Calculated properties

crystal; functional; remark; result; experimental value
P4/mbm Nb3Si2(100) on Fm-3m SrS(100); r2SCAN+rVV10 with HSE06 band edges; this method failed a lab check: a barrier's change between two metals on one substrate; "Ec − EF at the interface 0.204 eV; EF − Ev at the interface 3.21 eV"; -
NbSe2 contact to monolayer WSSe (S side down); r2SCAN+rVV10 with HSE06 band edges; this method failed a lab check: a barrier's change between two contacts, against spectra; "Ec − EF at the interface 1.45 eV; EF − Ev at the interface 0.479 eV"; -
Pm-3m BaMoO3(110) on F-43m BAs(110); r2SCAN+rVV10 with HSE06 band edges; this method failed a lab check: a barrier's change between two metals on one substrate; "Ec − EF at the interface 1.45 eV; EF − Ev at the interface 0.305 eV"; -
Fm-3m TaN(100) on Fd-3m C(111); r2SCAN+rVV10 with HSE06 band edges; this method failed a lab check: a barrier's change between two metals on one substrate; "Ec − EF at the interface 4.78 eV; EF − Ev at the interface 0.529 eV"; -
film of hexagonal close-packed Os(10-10) on cubic GaSb(110); r2SCAN+rVV10 with HSE06 band edges; this method failed a lab check: a barrier's change between two metals on one substrate; "Ec − EF at the interface 0.254 eV; EF − Ev at the interface 0.360 eV"; -
film of NaCl-type ThP(100) on orthorhombic Ba5Sb4(100); r2SCAN+rVV10 with HSE06 band edges; this method failed a lab check: a barrier's change between two metals on one substrate; "Ec − EF at the interface 0.105 eV; EF − Ev at the interface 0.609 eV"; -
film of Hf(0001) on ThO2(111) (fluorite structure); r2SCAN+rVV10 with HSE06 band edges; -; Ec − EF at the interface 1.36 eV; -
film of orthorhombic Hf3AlN(001) on monoclinic Ga2Se3(010); r2SCAN+rVV10 with HSE06 band edges; this method failed a lab check: a barrier's change between two metals on one substrate; "Ec − EF at the interface 0.562 eV; EF − Ev at the interface 1.49 eV"; -
PdTe2 contact to monolayer MoTe2; r2SCAN+rVV10 with HSE06 band edges; this method failed a lab check: a barrier's change between two contacts, against spectra; "Ec − EF at the interface 0.833 eV; EF − Ev at the interface 0.542 eV"; -
Cmce Ga(111) on Fd-3m C(110), fit 3; r2SCAN+rVV10 with HSE06 band edges; this method failed a lab check: a barrier's change between two metals on one substrate; "Ec − EF at the interface 4.31 eV; EF − Ev at the interface 0.991 eV"; -
film of bct In(101) on rock-salt NiO(100); r2SCAN+rVV10 with HSE06 band edges; this method failed a lab check: a barrier's change between two metals on one substrate; "Ec − EF at the interface 2.39 eV; EF − Ev at the interface 2.24 eV"; -
film of fcc Co(100) on orthorhombic AlGaN2(010) [wurtzite (10-10)]; r2SCAN+rVV10 with HSE06 band edges; this method failed a lab check: a barrier's change between two metals on one substrate; "Ec − EF at the interface 2.07 eV; EF − Ev at the interface 2.32 eV"; -
Sb(01-12) contact to monolayer GeSe; r2SCAN+rVV10 with HSE06 band edges; this method failed a lab check: a barrier's change between two contacts, against spectra; "Ec − EF at the interface 1.02 eV; EF − Ev at the interface 0.847 eV"; -
film of face-centered cubic Al(100) on tetragonal Ba2SnO4(001); r2SCAN+rVV10 with HSE06 band edges; this method failed a lab check: a barrier's change between two metals on one substrate; "Ec − EF at the interface 0.969 eV; EF − Ev at the interface 3.45 eV"; -
film of orthorhombic RuB2(001) on tetragonal SnO2(110), coincidence cell 4; r2SCAN+rVV10 with HSE06 band edges; this method failed a lab check: a barrier's change between two metals on one substrate; "Ec − EF at the interface -0.185 eV; EF − Ev at the interface 3.04 eV"; -
film of cubic Ir(110) on tetragonal SnO2(100); r2SCAN+rVV10 with HSE06 band edges; this method failed a lab check: a barrier's change between two metals on one substrate; "Ec − EF at the interface 0.356 eV; EF − Ev at the interface 2.50 eV"; -
film of Mo(110) on YPO4(100) (zircon structure); r2SCAN+rVV10 with HSE06 band edges; -; Ec − EF at the interface 3.34 eV; -
film of Er on Si(111); r2SCAN with HSE06 band edges; 4f levels left out; "Ec − EF at the interface 0.0963 eV; EF − Ev at the interface 1.02 eV"; "Er on Si: Schottky barrier for electrons = 0.39 eV (n-type Si, contact is silicide formed by reaction of the metal), Schottky barrier for holes = 0.68 eV (p-type Si, polycrystalline metal; C-V value slightly higher, I-V)"
P42/mnm TaO2(100) on Fm-3m CaO(100); r2SCAN+rVV10 with HSE06 band edges; this method failed a lab check: a barrier's change between two metals on one substrate; "Ec − EF at the interface 4.47 eV; EF − Ev at the interface 0.843 eV"; -
film of Au(111) on ZnO(11−20) (wurtzite structure); r2SCAN+rVV10 with HSE06 band edges; -; Ec − EF at the interface 0.788 eV; Au on ZnO: Schottky barrier for electrons = 0.65 eV (300 K)